We ran r2SCAN on rhombohedral Sc6Ta3N7 (space group R-3m) and found that its smallest unscreened plasma frequency for any polarisation direction is 1.76 eV, its plasma frequency maximized over polarization directions is 2.77 eV, its rms electron velocity at the Fermi level is 4.16 10⁵ m/s, its ρ × λ is 35.4 10⁻¹⁶ Ω m², its ρλ along the best axis is 28.4 10⁻¹⁶ Ω m² and its ρ × λ (worst-case axis) is 69.5 10⁻¹⁶ Ω m². When tetragonal La2RuSbSe (space group P4/nmm) is calculated with PBE, the formation energy from the elements is -1.19 eV atom⁻¹. We ran r2SCAN on YTa2N2 (space group P-3m1) and found that its formation energy from the elements is -1.23 eV atom⁻¹. We ran r2SCAN on monoclinic Ag2PbO2 (space group C2/c) and found that its total magnetic moment per atom is 0.00 μB/atom.